Computed values

ωB97M-V//r2SCAN+rVV10 gives gaseous InFCl2 (remark: only r2SCAN+rVV10 has a lab check's verdict) a ΔE for 2 monomers → dimer, per dimer of -2.08 eV.
HSE06-D3(BJ)//r2SCAN+rVV10 gives gaseous Ga(C2H5)3 (remark: only r2SCAN+rVV10 has a lab check's verdict) a ΔE for 2 monomers → dimer, per dimer of -0.30 eV.
HSE06-D3(BJ)//r2SCAN+rVV10 predicts that gaseous AlBr3 (remark: only r2SCAN+rVV10 has a lab check's verdict) has a ΔE for 2 monomers → dimer, per dimer of -1.35 eV.